{"formula": "CdTe", "sg": "Pmmn, orthorhombic", "case": "magnesium on the cadmium site (site 2 of 2), 1/12 substitution", "xc": "r²SCAN", "unit-cell edge length a [angstrom]": 4.620, "b-axis lattice constant [angstrom]": 14.31, "length of lattice vector c [angstrom]": 6.904, "avg. dopant–NN distance (4 neighbors) [angstrom]": 2.813, "change in cell volume per atom [%]": -0.530}
{"formula": "TiAu3Zn2", "sg": "P4/mmm, tetragonal", "xc": "PET-OMat-S (machine-learned potential)", "Voigt–Reuss–Hill shear modulus [GPa]": 28.92, "Young's modulus E in the Hill approximation [GPa]": 80.10, "single-crystal elastic constant C11 [GPa]": 133.0, "single-crystal elastic constant C12 [GPa]": 104.8, "single-crystal elastic constant C13 [GPa]": 109.8, "single-crystal elastic constant C33 [GPa]": 128.0}
{"formula": "Ti2SnN", "sg": "P63/mmc, hexagonal", "case": "(11-20) slab, 6.3-Å-thick slab", "xc": "GGA-PBEsol", "surface energy γ [J/m2]": 1.77}
{"formula": "Mn3Fe5Co", "sg": "Imm2, orthorhombic", "xc": "PET-OMat-S (machine-learned potential)", "Voigt–Reuss–Hill shear modulus [GPa]": 80.14, "Young's modulus E in the Hill approximation [GPa]": 205.8, "maximum zone-centre phonon frequency ω_max of the modelled cell [cm-1]": 283.8, "νH": 0.284, "polycrystalline longitudinal sound velocity [km s⁻¹]": 5.681, "isotropic aggregate VS [km s⁻¹]": 3.119}
{"formula": "Nb7WCo16", "sg": "P-43m", "xc": "GGA-PBEsol", "volume [Å3/atom]": 12.2}
{"formula": "TaW2Mo4", "sg": "I4mm, tetragonal", "case": "neutral tungsten on the tantalum site, supercell size: 35 atoms", "xc": "r²SCAN", "average nearest-neighbor outward relaxation at the defect site [angstrom]": -0.020, "displacement d_max of the most displaced host atom [angstrom]": 0.021}
{"formula": "Al2GeSe", "sg": "I-42d, tetragonal", "xc": "LDA", "CBM effective mass [m_e]": 0.33}
{"formula": "Ca4RhPd3", "sg": "P4/mmm, tetragonal", "xc": "vdW-DF-cx", "DOS within ~0.4 eV of EF [states/eV per atom]": 0.406}
{"formula": "Cd4SnSe5", "sg": "C2/m, monoclinic", "case": "neutral vacant selenium site (site 3 of 3), supercell size: 30 atoms", "xc": "r²SCAN", "DOS within ~0.4 eV of EF [states/eV per atom]": 0.160}
{"formula": "Li2S", "sg": "P63/mmc, hexagonal", "case": "(11-20) slab, 9.7-Å-thick slab", "xc": "GGA-PBEsol", "CBM depth below vacuum [eV]": 1.86}
{"formula": "GeSbSe", "sg": "C2/m", "case": "sheet, 1 layer", "xc": "LDA", "remark": "doubtful: it includes the strain energy of another functional's geometry", "formation energy per atom [eV/atom]": 0.08}
{"formula": "ordered Sn0.5Ge0.5S0.25Se1.75", "sg": "Pm, monoclinic", "case": "gallium on the germanium site (next to 2 S and 4 Se), 1/4 substitution", "xc": "LDA", "remark": "doubtful: it includes the strain energy of another functional's geometry", "substitution energy [eV]": -0.35}
{"formula": "BaMgAg", "sg": "Pnma, orthorhombic", "case": "lithium on the magnesium site, 1/8 substitution", "xc": "r²SCAN", "DOS within ~0.4 eV of EF [states/eV per atom]": 0.654}
{"formula": "Cd6SnSi5P9As3", "sg": "P1, triclinic", "case": "dopants on nearby sites", "xc": "r²SCAN", "pairwise interaction energy ΔE_int (positive = repulsive) [eV]": 0.034}
{"formula": "Ta2Nb", "sg": "I4/mmm, tetragonal", "case": "(100) slab, 8.2-Å-thick slab", "xc": "r²SCAN+SOC", "remark": "doubtful: it includes the strain energy of another functional's geometry", "surface energy γ [J/m2]": 2.61}
{"formula": "ordered Al0.75Ga0.25O", "sg": "C2, monoclinic", "xc": "HSE", "theoretical band-gap energy [eV]": 3.30}